Calculations on Cu₅Li₄ (I4/mmm) with r²SCAN (remark: doubtful) yield a density of states within about 0.2 eV of the Fermi level of 0.325 states/eV per atom.
With AM05, we obtain for LaAgSbF (P4/nmm) (-1% uniaxial strain along [001]) a density of states within about 0.2 eV of the Fermi level of 0.036 states/eV per atom.
With rev-vdW-DF2, we obtain for InGa₇Se₅S₃ (P3m1) a hole mass (harmonic mean over directions) of 0.265 m_e.
Calculations on VCoSb (F-43m) (spins tetrahedral) with rVV10 yield a net magnetic moment of 0.00 μB/atom. Experiment gives VCoSb (C1b, F-43m) a saturation moment per atom of 0.06 μB (annealed at 850 C, weak itinerant ferromagnet, static magnetization).
Calculations on RuCo₄ (I4/m) with GGA-PBEsol yield a formation energy of 0.11 eV/atom.
Calculations on C₅H₁₂Cl₂N₂Pd (P2₁2₁2₁) (3 GPa) with r²SCAN (remark: doubtful) yield a hole mass (harmonic mean over directions) of 4.594 m_e.
Calculations on GeSSe (P6₃mc) with SCAN+rVV10 yield a formation energy of -0.20 eV/atom.
With GGA-PBEsol, we obtain for Co2FeSi (Fm-3m) (-1.5% uniaxial strain along [111]) an orbital moment of the most magnetic element of 0.066 μB, an energy relative to the unstrained cell of 2.975 meV/atom and a uniaxial stress, positive in tension of -5.841 GPa.
With HSE, we obtain for AgCuAl₂Se₄ (I4̄2m) a lattice constant a of 7.907 Å, a lattice constant b of 7.908 Å, a lattice constant c of 11.91 Å, a density of 4.827 g/cm³ and a mean distance to the nearest neighbour of 2.448 Å.
With AM05, we obtain for Zn₄SSeTe₂ (C2/m) a formation energy of -0.28 eV/atom.
Calculations on PtAl₄Pb (P4/mmm) with GGA-PBEsol yield a density of states within about 0.2 eV of the Fermi level of 0.294 states/eV per atom.
With BEEF-vdW, we obtain for CaCu₃O₄ (Pm3̄n) (remark: doubtful: it includes the strain energy of another functional's geometry) a formation energy of -1.24 eV/atom.
Calculations on Pt₃Ni₃Mg₂ (Pmmm) with r²SCAN yield a net magnetic moment of 0.32 μB/atom.
Calculations on PbTe (F-43m) (on the lattice of HgTe) with GGA-PBEsol yield a density of states within about 0.2 eV of the Fermi level of 0.294 states/eV per atom, a mean Fermi velocity of 5.219 10⁵ m/s, an elastic constant C11 of 51.86 GPa, an elastic constant C12 of 91.30 GPa and an elastic constant C44 of -50.24 GPa.
Calculations on Mo2W5 (R-3m) with HISS yield a density of states within about 0.2 eV of the Fermi level of 0.315 states/eV per atom.
Calculations on Zr₄Ir₄FeCoNi₂Al₄ (I4̄2m) (biaxially strained by +3% in the (001) plane) with SevenNet-l3i5 (machine-learned potential) yield a volume of 15.4 Å³/atom.